compound & case & method & remark & isotropic ⁹¹Zr hyperfine coupling a [MHz] \\
\hline
monoclinic ZrO2 & Cl_O defect, charge 0, spin 1/2, on the O site with 3 Zr at a mean 2.09 Å, about C1 symmetry, nucleus: Zr with 7 O at 2.06 to 2.30 Å, 5.58 Å from the atom with the most spin & PBEsol on HSE06 geometries & hardly checked against measurements for such a metal; much of the isotropic part may be the PAW potential's error; the isotropic part is numerically unsure by about 3 MHz; the orbital term is left out, and may be large; the isotropic part lacks core polarization & -6.26 \\